Relaxed structures from a DFT study of interstitial Cu at the threading edge (a-type) dislocation in ZnO (P63mc)

They can include metastable forms and reference structures, such as a clean host or a free molecule. Learned potentials proposed many of the starting structures, and made any amorphous part.

The defect in the perfect supercell (CuO336Zn336), relaxed in r2SCAN:
673
Lattice="17.7938 -19.6126 0 21.0291 19.6126 0 0 0 10.4225" pbc="T T T"
Zn 16.144 -14.911 0.046
Zn 19.425 -14.899 0.048
Zn 22.685 -14.894 0.01
Zn 14.545 -12.124 0.007
Zn 17.789 -12.121 0.009
Zn 4.892 -0.956 0
Zn 37.174 -0.968 0.048
Zn 33.949 -0.94 0.009
Zn 32.328 1.87 0.007
Zn 35.542 1.879 0.046
Zn 33.951 4.679 0.013
Zn 21.006 15.82 0.01
Zn 1.925 0.756 1.598
O 1.646 -1.105 1.816
O 3.398 1.929 1.816
O 17.786 -17.74 1.938
O 16.159 -14.932 2.023
O 19.414 -14.943 2.023
O 22.65 -14.932 1.984
O 11.316 -12.138 1.976
O 14.548 -12.133 1.984
O 17.792 -12.14 1.988
O 21.03 -12.135 1.974
O 24.27 -12.134 1.966
O 9.703 -9.34 1.966
O 12.937 -9.335 1.97
O 16.175 -9.337 1.974
O 19.411 -9.337 1.972
O 22.648 -9.335 1.967
O 25.885 -9.334 1.963
O 8.09 -6.541 1.961
O 11.324 -6.537 1.963
O 14.56 -6.536 1.965
O 17.794 -6.536 1.965
O 21.03 -6.536 1.964
O 24.265 -6.535 1.963
O 27.5 -6.535 1.963
O 30.734 -6.537 1.964
O 6.477 -3.741 1.958
O 9.711 -3.737 1.959
O 12.945 -3.735 1.96
O 16.179 -3.735 1.961
O 19.413 -3.735 1.961
O 22.647 -3.735 1.962
O 25.881 -3.734 1.963
O 29.116 -3.734 1.966
O 32.35 -3.735 1.972
O 4.849 -0.931 1.979
O 8.097 -0.936 1.958
O 11.331 -0.934 1.958
O 14.564 -0.933 1.958
O 17.797 -0.933 1.959
O 21.03 -0.933 1.96
O 24.263 -0.934 1.962
O 27.497 -0.934 1.966
O 30.731 -0.933 1.975
O 33.968 -0.933 1.988
O 37.206 -0.935 2.024
O 6.515 1.874 1.97
O 9.729 1.873 1.958
O 12.953 1.871 1.957
O 16.182 1.869 1.957
O 19.413 1.868 1.958
O 22.645 1.868 1.96
O 25.877 1.868 1.964
O 29.109 1.869 1.971
O 32.339 1.872 1.985
O 35.569 1.878 2.023
O 8.098 4.677 1.958
O 11.33 4.673 1.958
O 14.562 4.671 1.957
O 17.795 4.67 1.958
O 21.028 4.669 1.959
O 24.261 4.668 1.961
O 27.493 4.669 1.966
O 30.726 4.671 1.976
O 33.958 4.675 1.991
O 9.71 7.476 1.96
O 12.943 7.473 1.959
O 16.177 7.47 1.958
O 19.41 7.469 1.959
O 22.644 7.468 1.96
O 25.878 7.468 1.962
O 29.113 7.468 1.967
O 11.325 10.276 1.961
O 14.558 10.273 1.961
O 17.792 10.269 1.961
O 21.027 10.268 1.96
O 24.262 10.267 1.96
O 27.5 10.263 1.962
O 16.174 13.073 1.966
O 19.408 13.067 1.966
O 22.644 13.064 1.959
O 25.887 13.054 1.96
O 24.282 15.836 1.97
O 17.789 15.873 1.974
O 21.021 15.869 1.984
Zn 14.53 -15.861 2.645
Zn 21.042 -15.884 2.615
Zn 17.776 -15.813 2.645
Zn 12.929 -13.064 2.612
Zn 22.655 -13.056 2.6
Zn 16.164 -13.043 2.623
Zn 19.418 -13.049 2.619
Zn 11.32 -10.268 2.598
Zn 14.553 -10.259 2.604
Zn 17.794 -10.261 2.605
Zn 21.032 -10.26 2.599
Zn 24.269 -10.263 2.593
Zn 27.503 -10.269 2.589
Zn 9.709 -7.473 2.591
Zn 12.942 -7.465 2.594
Zn 16.177 -7.465 2.595
Zn 19.413 -7.464 2.595
Zn 22.648 -7.465 2.592
Zn 25.883 -7.466 2.591
Zn 29.116 -7.471 2.59
Zn 4.879 -4.701 2.592
Zn 8.1 -4.676 2.587
Zn 11.331 -4.67 2.588
Zn 14.563 -4.667 2.59
Zn 17.796 -4.666 2.59
Zn 21.03 -4.666 2.59
Zn 24.263 -4.667 2.59
Zn 27.497 -4.668 2.592
Zn 30.729 -4.672 2.595
Zn 3.264 -1.924 2.607
Zn 6.49 -1.878 2.582
Zn 9.72 -1.872 2.586
Zn 12.95 -1.868 2.586
Zn 16.181 -1.867 2.587
Zn 19.413 -1.866 2.588
Zn 22.645 -1.867 2.589
Zn 25.878 -1.868 2.592
Zn 29.109 -1.869 2.597
Zn 32.34 -1.873 2.605
Zn 35.568 -1.887 2.619
Zn 4.916 0.938 2.606
Zn 8.13 0.928 2.591
Zn 11.344 0.933 2.587
Zn 14.569 0.934 2.586
Zn 17.798 0.934 2.586
Zn 21.029 0.934 2.588
Zn 24.259 0.933 2.59
Zn 27.489 0.933 2.595
Zn 30.717 0.932 2.604
Zn 33.935 0.928 2.623
Zn 37.141 0.918 2.644
Zn 6.487 3.747 2.588
Zn 9.717 3.741 2.587
Zn 12.947 3.738 2.585
Zn 16.179 3.736 2.585
Zn 19.411 3.735 2.586
Zn 22.643 3.734 2.588
Zn 25.875 3.735 2.592
Zn 29.106 3.736 2.599
Zn 32.336 3.74 2.613
Zn 8.096 6.545 2.591
Zn 11.328 6.541 2.587
Zn 14.56 6.537 2.586
Zn 17.793 6.535 2.586
Zn 21.026 6.534 2.587
Zn 24.26 6.534 2.589
Zn 27.493 6.536 2.593
Zn 30.727 6.539 2.601
Zn 12.941 9.339 2.588
Zn 16.173 9.335 2.588
Zn 19.409 9.334 2.588
Zn 22.644 9.333 2.588
Zn 25.88 9.334 2.589
Zn 29.117 9.335 2.593
Zn 14.554 12.137 2.591
Zn 17.787 12.132 2.592
Zn 21.026 12.13 2.591
Zn 24.264 12.13 2.588
Zn 27.509 12.126 2.59
Zn 16.166 14.935 2.599
Zn 19.399 14.927 2.6
Zn 22.645 14.924 2.589
Zn 21.041 17.737 2.615
Cu 18.631 -18.23 3.495
O 14.537 -15.865 4.619
O 21.024 -15.887 4.596
O 12.934 -13.067 4.59
O 16.167 -13.052 4.599
O 19.407 -13.073 4.595
O 22.645 -13.064 4.576
O 11.322 -10.269 4.576
O 14.556 -10.261 4.581
O 17.794 -10.268 4.582
O 21.028 -10.269 4.577
O 24.265 -10.267 4.57
O 27.499 -10.271 4.567
O 9.709 -7.471 4.568
O 12.942 -7.466 4.571
O 16.178 -7.467 4.573
O 19.412 -7.467 4.572
O 22.646 -7.468 4.57
O 25.881 -7.468 4.568
O 29.115 -7.471 4.568
O 4.863 -4.676 4.568
O 8.094 -4.671 4.565
O 11.328 -4.669 4.566
O 14.562 -4.668 4.567
O 17.796 -4.667 4.568
O 21.03 -4.668 4.568
O 24.263 -4.668 4.568
O 27.497 -4.669 4.569
O 30.731 -4.67 4.573
O 3.217 -1.865 4.583
O 6.475 -1.869 4.559
O 9.712 -1.869 4.564
O 12.947 -1.868 4.564
O 16.18 -1.867 4.564
O 19.413 -1.867 4.565
O 22.646 -1.867 4.566
O 25.879 -1.868 4.569
O 29.112 -1.869 4.574
O 32.346 -1.869 4.583
O 35.583 -1.864 4.595
O 4.842 0.95 4.582
O 8.1 0.93 4.567
O 11.332 0.933 4.564
O 14.564 0.934 4.563
O 17.796 0.934 4.564
O 21.028 0.934 4.565
O 24.26 0.934 4.567
O 27.491 0.933 4.572
O 30.721 0.932 4.582
O 33.944 0.93 4.599
O 6.474 3.741 4.566
O 9.707 3.737 4.565
O 12.943 3.736 4.563
O 16.177 3.736 4.563
O 19.411 3.736 4.564
O 22.644 3.735 4.566
O 25.877 3.735 4.569
O 29.11 3.735 4.577
O 32.341 3.737 4.59
O 8.088 6.541 4.568
O 11.323 6.539 4.565
O 14.557 6.537 4.564
O 17.792 6.537 4.564
O 21.027 6.537 4.565
O 24.261 6.537 4.567
O 27.496 6.537 4.571
O 30.731 6.538 4.579
O 12.939 9.34 4.566
O 16.173 9.338 4.566
O 19.409 9.338 4.566
O 22.644 9.338 4.566
O 25.88 9.338 4.567
O 29.118 9.337 4.571
O 14.555 12.141 4.569
O 17.788 12.138 4.569
O 21.026 12.139 4.569
O 24.263 12.14 4.566
O 27.504 12.136 4.567
O 16.171 14.943 4.577
O 19.4 14.939 4.576
O 22.644 14.938 4.566
O 21.035 17.754 4.596
O 17.751 -15.875 4.652
O 37.182 0.97 4.652
O 1.562 0.966 5.088
Zn 16.129 -14.895 5.245
Zn 19.404 -14.934 5.215
Zn 22.661 -14.927 5.188
Zn 11.31 -12.132 5.21
Zn 14.54 -12.118 5.219
Zn 17.793 -12.125 5.223
Zn 21.031 -12.129 5.211
Zn 24.272 -12.131 5.198
Zn 9.702 -9.337 5.199
Zn 12.935 -9.329 5.204
Zn 16.175 -9.329 5.206
Zn 19.413 -9.329 5.205
Zn 22.649 -9.332 5.199
Zn 25.885 -9.333 5.196
Zn 8.091 -6.54 5.194
Zn 11.324 -6.535 5.196
Zn 14.56 -6.532 5.198
Zn 17.796 -6.531 5.199
Zn 21.03 -6.532 5.197
Zn 24.265 -6.534 5.196
Zn 27.499 -6.536 5.196
Zn 30.731 -6.539 5.197
Zn 6.481 -3.74 5.194
Zn 9.713 -3.737 5.192
Zn 12.946 -3.734 5.193
Zn 16.18 -3.733 5.194
Zn 19.413 -3.732 5.195
Zn 22.646 -3.733 5.195
Zn 25.879 -3.735 5.197
Zn 29.112 -3.737 5.2
Zn 32.344 -3.741 5.205
Zn 4.863 -0.939 5.172
Zn 8.099 -0.939 5.193
Zn 11.332 -0.934 5.191
Zn 14.564 -0.933 5.191
Zn 17.797 -0.932 5.192
Zn 21.029 -0.932 5.193
Zn 24.261 -0.933 5.196
Zn 27.493 -0.934 5.2
Zn 30.724 -0.936 5.207
Zn 33.954 -0.941 5.223
Zn 37.194 -0.931 5.214
Zn 6.497 1.876 5.185
Zn 9.722 1.871 5.191
Zn 12.951 1.87 5.191
Zn 16.181 1.869 5.191
Zn 19.412 1.869 5.192
Zn 22.643 1.868 5.194
Zn 25.874 1.868 5.198
Zn 29.101 1.869 5.205
Zn 32.322 1.872 5.22
Zn 35.522 1.884 5.245
Zn 8.098 4.676 5.197
Zn 11.329 4.672 5.191
Zn 14.562 4.67 5.191
Zn 17.794 4.669 5.191
Zn 21.027 4.669 5.192
Zn 24.259 4.669 5.195
Zn 27.49 4.67 5.2
Zn 30.718 4.674 5.21
Zn 33.938 4.687 5.231
Zn 9.71 7.476 5.194
Zn 12.943 7.472 5.192
Zn 16.175 7.469 5.192
Zn 19.409 7.469 5.192
Zn 22.643 7.469 5.193
Zn 25.877 7.47 5.196
Zn 29.11 7.471 5.201
Zn 11.324 10.274 5.194
Zn 14.557 10.271 5.194
Zn 17.79 10.267 5.194
Zn 21.026 10.267 5.194
Zn 24.262 10.268 5.193
Zn 27.498 10.267 5.196
Zn 16.171 13.07 5.198
Zn 19.405 13.063 5.198
Zn 22.645 13.064 5.198
Zn 25.886 13.062 5.194
Zn 17.784 15.87 5.211
Zn 21.021 15.857 5.188
Zn 24.27 15.851 5.185
Zn 1.618 -0.988 5.302
Zn 3.282 1.895 5.302
Zn 17.586 -17.625 5.566
O 4.877 -0.947 7.149
O 16.159 -14.929 7.224
O 19.397 -14.925 7.195
O 22.666 -14.923 7.167
O 11.316 -12.138 7.187
O 14.547 -12.132 7.196
O 17.787 -12.134 7.2
O 21.031 -12.135 7.189
O 24.274 -12.13 7.175
O 9.703 -9.34 7.177
O 12.936 -9.335 7.182
O 16.174 -9.335 7.184
O 19.411 -9.336 7.182
O 22.649 -9.334 7.177
O 25.886 -9.333 7.173
O 8.09 -6.542 7.171
O 11.323 -6.536 7.174
O 14.559 -6.535 7.176
O 17.794 -6.535 7.176
O 21.029 -6.535 7.175
O 24.265 -6.534 7.174
O 27.501 -6.535 7.173
O 30.734 -6.537 7.175
O 6.476 -3.744 7.171
O 9.71 -3.737 7.17
O 12.944 -3.735 7.171
O 16.179 -3.735 7.172
O 19.413 -3.734 7.172
O 22.647 -3.734 7.173
O 25.881 -3.734 7.174
O 29.115 -3.734 7.177
O 32.349 -3.736 7.183
O 8.099 -0.934 7.171
O 11.332 -0.933 7.168
O 14.564 -0.933 7.169
O 17.797 -0.933 7.17
O 21.029 -0.933 7.171
O 24.262 -0.933 7.173
O 27.496 -0.933 7.177
O 30.729 -0.933 7.185
O 33.96 -0.931 7.2
O 37.182 -0.93 7.195
O 6.504 1.88 7.161
O 9.725 1.873 7.168
O 12.952 1.87 7.168
O 16.182 1.869 7.168
O 19.413 1.868 7.169
O 22.645 1.868 7.171
O 25.877 1.868 7.175
O 29.108 1.869 7.183
O 32.337 1.872 7.197
O 35.566 1.875 7.224
O 8.096 4.676 7.175
O 11.33 4.673 7.169
O 14.562 4.67 7.168
O 17.795 4.669 7.169
O 21.028 4.669 7.17
O 24.261 4.668 7.172
O 27.493 4.669 7.178
O 30.726 4.671 7.187
O 33.959 4.675 7.208
O 9.711 7.476 7.171
O 12.944 7.473 7.17
O 16.176 7.469 7.169
O 19.41 7.469 7.17
O 22.644 7.468 7.171
O 25.878 7.468 7.173
O 29.113 7.469 7.178
O 11.325 10.276 7.172
O 14.558 10.273 7.172
O 17.791 10.267 7.171
O 21.027 10.267 7.171
O 24.262 10.267 7.171
O 27.499 10.265 7.173
O 16.173 13.072 7.176
O 19.406 13.062 7.175
O 22.645 13.066 7.176
O 25.886 13.058 7.17
O 21.021 15.85 7.167
O 24.271 15.843 7.161
O 17.789 15.872 7.189
O 1.62 -0.972 7.307
O 3.269 1.884 7.307
O 17.755 -17.722 7.477
Zn 14.537 -15.865 7.85
Zn 21.041 -15.807 7.789
Zn 12.928 -13.064 7.825
Zn 22.661 -13.053 7.808
Zn 16.161 -13.044 7.836
Zn 19.413 -13.044 7.827
Zn 11.319 -10.268 7.81
Zn 14.553 -10.257 7.815
Zn 17.792 -10.257 7.817
Zn 21.033 -10.258 7.809
Zn 24.27 -10.26 7.803
Zn 27.503 -10.269 7.8
Zn 9.709 -7.473 7.802
Zn 12.941 -7.465 7.805
Zn 16.177 -7.463 7.807
Zn 19.413 -7.463 7.806
Zn 22.648 -7.464 7.803
Zn 25.883 -7.465 7.801
Zn 29.116 -7.471 7.801
Zn 4.869 -4.694 7.796
Zn 8.1 -4.678 7.798
Zn 11.33 -4.669 7.799
Zn 14.563 -4.666 7.801
Zn 17.796 -4.666 7.801
Zn 21.03 -4.666 7.801
Zn 24.263 -4.666 7.801
Zn 27.496 -4.668 7.803
Zn 30.728 -4.672 7.806
Zn 3.297 -1.917 7.776
Zn 6.497 -1.882 7.801
Zn 9.721 -1.871 7.797
Zn 12.95 -1.868 7.798
Zn 16.181 -1.866 7.798
Zn 19.413 -1.866 7.799
Zn 22.645 -1.867 7.8
Zn 25.877 -1.868 7.803
Zn 29.108 -1.869 7.808
Zn 32.336 -1.873 7.817
Zn 35.561 -1.884 7.827
Zn 1.645 0.918 7.829
Zn 4.927 0.906 7.776
Zn 8.119 0.934 7.795
Zn 11.341 0.933 7.796
Zn 14.568 0.934 7.796
Zn 17.797 0.934 7.797
Zn 21.028 0.934 7.799
Zn 24.259 0.933 7.801
Zn 27.489 0.933 7.806
Zn 30.715 0.932 7.816
Zn 33.935 0.932 7.836
Zn 6.484 3.745 7.804
Zn 9.717 3.74 7.797
Zn 12.947 3.737 7.796
Zn 16.179 3.736 7.796
Zn 19.411 3.735 7.797
Zn 22.643 3.734 7.799
Zn 25.875 3.735 7.803
Zn 29.106 3.736 7.81
Zn 32.335 3.74 7.825
Zn 8.097 6.546 7.8
Zn 11.328 6.54 7.798
Zn 14.56 6.537 7.797
Zn 17.793 6.535 7.797
Zn 21.027 6.534 7.798
Zn 24.26 6.534 7.8
Zn 27.493 6.536 7.804
Zn 30.727 6.539 7.812
Zn 12.941 9.339 7.799
Zn 16.173 9.334 7.799
Zn 19.408 9.333 7.799
Zn 22.644 9.333 7.799
Zn 25.88 9.334 7.8
Zn 29.117 9.336 7.804
Zn 14.554 12.137 7.802
Zn 17.785 12.13 7.802
Zn 21.025 12.13 7.801
Zn 24.265 12.13 7.799
Zn 27.507 12.129 7.799
Zn 16.165 14.933 7.809
Zn 19.399 14.92 7.808
Zn 22.645 14.928 7.804
Zn 20.975 17.7 7.789
Zn 17.785 -15.775 7.906
Zn 37.112 0.89 7.906
O 14.555 -15.875 9.829
O 21.038 -15.78 9.767
O 12.938 -13.072 9.802
O 16.17 -13.063 9.814
O 19.41 -13.056 9.805
O 22.656 -13.047 9.786
O 11.325 -10.273 9.787
O 14.557 -10.265 9.793
O 17.793 -10.264 9.794
O 21.03 -10.26 9.787
O 24.268 -10.259 9.78
O 27.5 -10.27 9.778
O 9.713 -7.476 9.779
O 12.944 -7.469 9.782
O 16.178 -7.467 9.784
O 19.412 -7.466 9.783
O 22.647 -7.464 9.78
O 25.882 -7.465 9.779
O 29.114 -7.471 9.779
O 4.877 -4.698 9.774
O 8.103 -4.679 9.775
O 11.332 -4.672 9.777
O 14.564 -4.669 9.778
O 17.797 -4.667 9.779
O 21.03 -4.666 9.779
O 24.263 -4.666 9.779
O 27.497 -4.667 9.78
O 30.729 -4.671 9.784
O 3.316 -1.929 9.753
O 6.497 -1.882 9.779
O 9.723 -1.874 9.774
O 12.951 -1.869 9.775
O 16.182 -1.867 9.776
O 19.413 -1.867 9.777
O 22.646 -1.867 9.778
O 25.878 -1.867 9.78
O 29.111 -1.868 9.785
O 32.342 -1.87 9.794
O 35.569 -1.876 9.805
O 4.947 0.896 9.752
O 8.126 0.928 9.772
O 11.343 0.931 9.773
O 14.568 0.933 9.774
O 17.798 0.934 9.775
O 21.029 0.934 9.776
O 24.261 0.934 9.779
O 27.493 0.933 9.784
O 30.724 0.933 9.793
O 33.955 0.933 9.814
O 6.471 3.737 9.785
O 9.712 3.738 9.776
O 12.944 3.737 9.774
O 16.178 3.736 9.774
O 19.411 3.736 9.775
O 22.645 3.735 9.777
O 25.878 3.735 9.781
O 29.112 3.735 9.788
O 32.347 3.736 9.803
O 8.091 6.543 9.779
O 11.325 6.539 9.775
O 14.558 6.537 9.775
O 17.793 6.537 9.775
O 21.027 6.536 9.776
O 24.262 6.536 9.778
O 27.497 6.536 9.782
O 30.733 6.536 9.79
O 12.939 9.339 9.777
O 16.171 9.335 9.776
O 19.409 9.336 9.777
O 22.645 9.336 9.777
O 25.881 9.336 9.778
O 29.121 9.333 9.781
O 14.552 12.138 9.78
O 17.783 12.131 9.78
O 21.026 12.136 9.779
O 24.265 12.135 9.777
O 27.511 12.127 9.776
O 16.164 14.937 9.787
O 19.391 14.921 9.786
O 22.645 14.943 9.786
O 20.949 17.689 9.767
O 17.794 -15.833 9.874
O 1.673 0.902 9.941
O 37.166 0.912 9.874
Zn 1.617 -1.159 10.209
Zn 3.43 1.98 10.209
Zn 17.747 -17.718 10.307
Zn 11.314 -12.136 10.421
Zn 21.037 -12.119 10.418
Zn 24.282 -12.119 10.412
Zn 9.704 -9.341 10.411
Zn 12.936 -9.332 10.415
Zn 16.174 -9.328 10.419
Zn 19.412 -9.327 10.416
Zn 22.651 -9.327 10.411
Zn 25.889 -9.329 10.408
Zn 8.095 -6.547 10.406
Zn 11.326 -6.537 10.407
Zn 14.56 -6.533 10.41
Zn 17.795 -6.531 10.41
Zn 21.03 -6.531 10.409
Zn 24.266 -6.531 10.408
Zn 27.5 -6.534 10.408
Zn 30.731 -6.539 10.409
Zn 6.488 -3.754 10.402
Zn 9.717 -3.74 10.404
Zn 12.948 -3.735 10.405
Zn 16.18 -3.733 10.406
Zn 19.413 -3.732 10.406
Zn 22.646 -3.732 10.407
Zn 25.88 -3.734 10.408
Zn 29.111 -3.736 10.411
Zn 32.342 -3.741 10.417
Zn 8.114 -0.939 10.401
Zn 11.339 -0.935 10.403
Zn 14.567 -0.933 10.403
Zn 17.798 -0.932 10.404
Zn 21.029 -0.932 10.405
Zn 24.261 -0.933 10.407
Zn 27.492 -0.934 10.411
Zn 30.722 -0.936 10.42
Zn 6.538 1.873 10.419
Zn 9.739 1.873 10.404
Zn 12.957 1.87 10.402
Zn 16.184 1.869 10.403
Zn 19.413 1.869 10.403
Zn 22.644 1.868 10.405
Zn 25.875 1.868 10.409
Zn 29.103 1.869 10.416
Zn 8.103 4.678 10.403
Zn 11.332 4.674 10.403
Zn 14.563 4.67 10.402
Zn 17.795 4.669 10.403
Zn 21.027 4.669 10.404
Zn 24.26 4.668 10.406
Zn 27.491 4.669 10.411
Zn 30.722 4.672 10.421
Zn 9.713 7.477 10.405
Zn 12.944 7.472 10.404
Zn 16.175 7.467 10.404
Zn 19.41 7.467 10.404
Zn 22.644 7.467 10.405
Zn 25.877 7.468 10.407
Zn 29.112 7.468 10.412
Zn 11.325 10.275 10.406
Zn 14.556 10.27 10.406
Zn 17.789 10.262 10.406
Zn 21.027 10.264 10.405
Zn 24.262 10.264 10.405
Zn 27.501 10.261 10.407
Zn 19.4 13.049 10.412
Zn 25.893 13.046 10.406
Zn 16.168 13.066 10.411
Zn 22.646 13.059 10.404
Zn 24.293 15.817 10.419
Zn 17.778 15.859 10.418
